Computed values

Formula, Space group, Case, Functional, Remark, Result
YMnSiN, P4/nmm, "(100) surface, 3.6 Å film", DFT-HSE06, -, net magnetic moment μ 0.89 μB per atom
ZnCr2Te4, Fd-3m, "neutral Zn-on-Cr antisite, 28-atom cell", DFT-r2SCAN, -, density of states within about 0.4 eV of the Fermi energy 0.235 states/eV per atom; spin polarization near the Fermi level 36.07 %; net spin magnetization integrated over the cell 20.3 Bohr magnetons; largest local spin magnetic moment μ_spin 3.273 Bohr magnetons
TiRhCu4, F-43m, -, HSEsol, -, density of states within about 0.4 eV of the Fermi energy 0.517 states/eV per atom
orthorhombic HfPt3Pd4, "Immm, no. 71", -, r²SCAN+D3(BJ), -, density of states within about 0.2 eV of the Fermi energy 0.788 states/eV per atom
ordered In0.875Ga0.125Se, -, "point defect Se_In^× (site 1 of 3) in a sheet, 32-atom simulation cell", DFT-PBEsol, doubtful, electron affinity χ 5.42 eV
monoclinic ordered Hg0.4Zn0.6Se0.6Te0.4(010) slab, "Cm, no. 8", t_film = 6.3 Å, r²SCAN+D3(BJ)-ATM, -, calculated band gap 1.60 eV
NiSn, P63/mmc, "(10-10) surface, 13.6 Å film", DFT-HSE06, -, density of states within about 0.2 eV of the Fermi energy 0.436 states/eV per atom
tetragonal LiCu3Cl4, "I-42m, no. 121", -, GFN1-xTB (tight binding), -, mean atomic volume 20.2 Å^3/atom
Ac2SiBr2, -, "point defect V_Br^× in a sheet, 35-atom host supercell, chemical potentials taken from the elemental phases", DFT-PBEsol, doubtful, formation energy E_f 3.34 eV
Ni5Ge, Cmmm, "(010) surface, 10.4 Å film", DFT-r2SCAN, -, surface energy γ 2.62 J/m2
hexagonal NaSrBi, "P-62m, no. 189", -, DFT-PBEsol, -, second-order elastic constant C33 60.24 GPa; second-order elastic constant C44 23.54 GPa; isotropic Poisson ratio (VRH) 0.205; longitudinal acoustic velocity (polycrystalline average) 3.202 km/s; aggregate shear-wave velocity VS 1.951 km/s; Debye temperature from elastic constants 200.7 K
cubic Mn2ZnGa(110) slab, "Fm-3m, no. 225", t_film = 4.1 Å, DFT-HSE06, -, density of states within about 0.2 eV of the Fermi energy 0.404 states/eV per atom; largest local spin magnetic moment μ_spin 4.361 Bohr magnetons
tetragonal Ti3Nb2CN4, "I4mm, no. 107", "point defect V_Nb^× (next to 4 C and 2 N), 50-atom simulation cell", DFT-HSE06, -, density of states within about 0.4 eV of the Fermi energy 0.231 states/eV per atom
trigonal Ta2V2CN3, "P3m1, no. 156", "point defect C_i^×, 32-atom host supercell, chemical potentials taken from the elemental phases", DFT-HSE06, doubtful: it includes the strain energy of another functional's geometry, formation energy E_f 0.82 eV
monoclinic Al6AsSb5, "C2, no. 5", -, DFT-r2SCAN, doubtful, effective mass of electrons 0.27 m0
MnAl2Ge, -, "thin (001)-oriented layer, ~8 Å thick, indexed on the ordered crystal's axes", DFT-HSE06, doubtful, electron work function 4.20 eV